Simulation summary

Crystal  Space group  System  Method  Remark  Result
Na(110)/TiC(100) junction  -  -  r2SCAN+rVV10  -  work per unit area to separate the interface into two free surfaces 1.04 J m⁻²; shortest nearest-neighbour distance across the interface 2.54 Å; contact potential difference -1.67 eV
Hf$_{8}$CN$_{4}$  R$\bar{3}$m  -  DFT (r2SCAN)  -  net magnetization 0.0 μB/atom
Zn$_{2}$GaO$_{2}$N  P6$_{3}$mc  partner: Ag(111)  DFT (r2SCAN)  -  W$_{adh}$ with Ag(111) (DFT, r²SCAN) 0.77 J m⁻²; ratio of work of adhesion to work of cohesion for the interface with Ag(111) (DFT-r2SCAN) 0.42; interfacial energy with Ag(111) (r2SCAN) 1.59 J m⁻²
P63/mmc Ti3SiC2(0001) on P-6m2 WC(10-11), fit 2  -  -  r2SCAN+rVV10  -  work per unit area to separate the interface into two free surfaces 4.72 J m⁻²; shortest nearest-neighbour distance across the interface 2.34 Å; contact potential difference 0.482 eV
RbF(100)/TbN(100)  -  -  r2SCAN+rVV10 with HSE06 band edges  4f levels left out  ΔE$_{v}$ (RbF relative to TbN) -5.59 eV; ΔE$_{c}$ (RbF relative to TbN) 1.42 eV
AgHf gate electrode on SiO$_{2}$  -  -  r2SCAN with HSE06 band edges  a learned potential made the glass; doubtful  p-type barrier height 5.38 eV
In(101)/Ta$_{5}$N$_{6}$(0001) junction, coincidence cell 4  -  -  r2SCAN+rVV10  -  work per unit area to separate the interface into two free surfaces 1.99 J m⁻²; shortest nearest-neighbour distance across the interface 2.86 Å; contact potential difference 0.0779 eV
FeAs$_{2}$(010)/In$_{2}$Si$_{2}$O$_{7}$(110)  -  -  r2SCAN+rVV10 with HSE06 band edges  -  ΔE$_{v}$ (FeAs$_{2}$ relative to In$_{2}$Si$_{2}$O$_{7}$) 2.70 eV; ΔE$_{c}$ (FeAs$_{2}$ relative to In$_{2}$Si$_{2}$O$_{7}$) -0.757 eV
Sb$_{2}$Te$_{3}$(0001)/B(10$\bar{1}$1)  -  -  r2SCAN+rVV10 with HSE06 band edges  -  ΔE$_{v}$ (Sb$_{2}$Te$_{3}$ relative to B) -0.221 eV; ΔE$_{c}$ (Sb$_{2}$Te$_{3}$ relative to B) -2.06 eV
orthorhombic Ag2BaSnSe4(001)/orthorhombic CaMnO3(010) junction  -  -  r2SCAN+rVV10 with HSE06 band edges  -  ΔE$_{v}$ (Ag$_{2}$BaSnSe$_{4}$ relative to CaMnO$_{3}$) 2.29 eV; ΔE$_{c}$ (Ag$_{2}$BaSnSe$_{4}$ relative to CaMnO$_{3}$) 1.26 eV
MnCo8  I4/mmm  -  DFT (r2SCAN)  -  bulk modulus K 195 GPa
Fm-3m Pd(111) on R3m InSe(0001)  -  -  r2SCAN+rVV10  this method failed a lab check: work of separation  work per unit area to separate the interface into two free surfaces 1.09 J m⁻²